Al2PN (P-4m2) by MACE-MPA-0 (machine-learned potential) → lowest optical phonon at the zone centre (negative if imaginary) 204.1 cm⁻¹
PbSnO3 (Amm2) by SevenNet-0 (machine-learned potential) → lowest optical phonon at the zone centre (negative if imaginary) -53.89 cm⁻¹
Tl3Br2I (P-6m2), -0.5% uniaxial strain along [0001] by DFT-PBEsol → lowest optical phonon at the zone centre (negative if imaginary) 29.21 cm⁻¹, mean electronic relative permittivity 5.629, long-wavelength refractive index (mean over directions) 2.373
trigonal AlAs₃GaIn (P3m1, trigonal) by DFT-PBEsol → lowest optical phonon at the zone centre (negative if imaginary) 42.55 cm⁻¹
orthorhombic O₄SnTi (Cmmm, orthorhombic) by DFT (LDA) → lowest optical phonon at the zone centre (negative if imaginary) -39.80 cm⁻¹, mean electronic relative permittivity 5.748, long-wavelength refractive index (mean over directions) 2.397
rhombohedral Ag₄LiSb₂ (R3̄m, rhombohedral) by PET-MAD-S 1.6 (machine-learned potential) → lowest optical phonon at the zone centre (negative if imaginary) 28.11 cm⁻¹
MgZnO2 (P-4m2), at 8 GPa by DFT-PBEsol → lowest optical phonon at the zone centre (negative if imaginary) 175.7 cm⁻¹, mean electronic relative permittivity 3.727, long-wavelength refractive index (mean over directions) 1.931, birefringence (extraordinary less ordinary index) -0.026
GeI2, sheet by CHGNet 0.3.0 (machine-learned potential) → lowest optical phonon at the zone centre (negative if imaginary) -73.04 cm⁻¹
rhombohedral ordered Ge₀.₂₅Si₀.₇₅ (R3m, rhombohedral), pressure: 1.5 GPa by PET-OMAD-S (machine-learned potential) → lowest optical phonon at the zone centre (negative if imaginary) 81.17 cm⁻¹
trigonal Al₃As₅Ga₃Sb (P3m1, trigonal), ε_biax = -1% in the (0001) plane by PET-OMat-S (machine-learned potential) → lowest optical phonon at the zone centre (negative if imaginary) 36.53 cm⁻¹
orthorhombic IrO₄Ru (Cmmm, orthorhombic) by DFT-PBEsol → lowest optical phonon at the zone centre (negative if imaginary) 187.4 cm⁻¹
hexagonal BrNTi₂ (P6̄m2, hexagonal), ε_biax = -1% in the (0001) plane by DFT-PBE → lowest optical phonon at the zone centre (negative if imaginary) 144.7 cm⁻¹
Cd2HgS3 (I-4m2), -1% biaxial strain in the (001) plane by Stillinger-Weber (force field) → lowest optical phonon at the zone centre (negative if imaginary) 81.58 cm⁻¹
tetragonal CuNaSe (P4/nmm, tetragonal), uniaxial [110] strain of +1% by DFT-PBEsol → lowest optical phonon at the zone centre (negative if imaginary) 48.33 cm⁻¹
hexagonal C₂WZr (P6̄m2, hexagonal) by DFT-r2SCAN → lowest optical phonon at the zone centre (negative if imaginary) 136.8 cm⁻¹
monoclinic ordered Hf₀.₄Zr₀.₆N (C2/m, monoclinic) by PET-OMat-S (machine-learned potential) → lowest optical phonon at the zone centre (negative if imaginary) 107.0 cm⁻¹